| compound | theory | result |
|---|---|---|
| calcium fluoride (111) deposited on scandium chloride (0001) | r2SCAN+rVV10 with HSE06 band edges | valence band step from ScCl3 to CaF2 -0.98 eV; conduction band step from ScCl3 to CaF2 3.37 eV |
| cadmium telluride (110) deposited on tin monoxide (001) | r2SCAN+rVV10 with HSE06 band edges | valence band step from SnO to CdTe -1.04 eV; conduction band step from SnO to CdTe 0.01 eV |
| beryllium oxide (11-20) deposited on tellurium(10-10) | r2SCAN+rVV10 with HSE06 band edges | valence band step from Te to BeO -3.75 eV; conduction band step from Te to BeO 5.43 eV |
| Pnma Ba3GeO(010) on I-42d SiO2(001) | r2SCAN+rVV10 with HSE06 band edges | valence band step from SiO2 to Ba3GeO 6.27 eV; conduction band step from SiO2 to Ba3GeO -0.97 eV |